DFT results

CdHfN2 [I4_1/amd, no. 141] | GGA-PBEsol | calculated Eg (direct): 1.659 eV
IrNi5 [P-62m, no. 189] | rVV10+SOC | electronic density of states near the Fermi level (within about 0.2 eV): 1.647 states/eV per atom | max. atomic spin moment ms: 0.639 μB | magnitude of the largest atomic orbital magnetic moment: 0.061 μB
Ca3Ag2Sn2Sb4 [P-3m1, no. 164] | r2SCAN+rVV10 | volume: 29.3 Å³/atom
ordered MgS0.6Se0.4 [Cm, no. 8] | r²SCAN (remark: doubtful) | hole effective mass (harmonic mean over directions): 0.937 m_e